Simulation summary

TiSi<sub>2</sub> [No. 70], isolated 0.87 nm thick (111) slab, a<b<c axis convention, 14 atomic layers, both sides ending in Si with the cut 0.28 Å above the next Si layer, ordered layer of adsorbed F (4.4 atoms/nm²) on the top surface, evaluated at 300 K for current along [1-10] by RPBE on rescaled r²SCAN geometries (remark: not checked against measurements; for the clean film: partly reconstructed from the ideal cut) => fraction of the adsorbate-free film's ballistic conductance along the same lattice direction 0.795
NbAs [No. 109], isolated 0.69 nm thick (100) slab, 4-atomic-layer slab, ordered Cl adsorption on the top side at a coverage of 2.4 × 10¹⁴ atoms/cm², conduction along [001] at 300 K by RPBE on rescaled r²SCAN geometries (remark: not checked against measurements; a slightly lower magnetic state may exist; for the clean film: a slightly lower magnetic state may exist) => fraction of the adsorbate-free film's ballistic conductance along the same lattice direction 0.666
CoSi [No. 198], isolated 1.75 nm thick (100) slab, 32-atomic-layer slab, both sides Co/Si-terminated and cleaved 0.87 Å above the next Co/Si plane, top side covered by an ordered O overlayer (5.2 atoms nm⁻²), at 300 K, current parallel to the more conductive in-plane <100> axis by r²SCAN (remark: not checked against measurements; magnetic here, unlike the bulk, perhaps spuriously; for the clean film: functionals differ widely on its moments) => fraction of the adsorbate-free film's ballistic conductance along the same lattice direction 0.756
MoP [P-6m2], free-standing 1.13 nm thick (11-20) film, 7 atomic layers, with 5.6 H atoms/nm² adsorbed in an ordered layer on the top face, 300 K, current along [1-100] by PBEsol on rescaled r²SCAN geometries (remark: not checked against measurements; functionals differ widely on its moments; for the clean film: very sensitive to the Fermi level) => fraction of the adsorbate-free film's ballistic conductance along the same lattice direction 1.14